Calculated properties

## silicon, titanium interstitial (Ti_i), charge +1, spin 3/2, about Td symmetry, nucleus: Si with 4 Si at 2.33 to 2.36 Å, 4.8 Å from the atom with the most spin, mean of 4 alike
HSE06 results
net spin on the atom (in its Voronoi cell): 0.010 electrons
net s spin on the atom (in its PAW sphere): 0.003 electrons
net d spin on the atom (in its PAW sphere): 0.002 electrons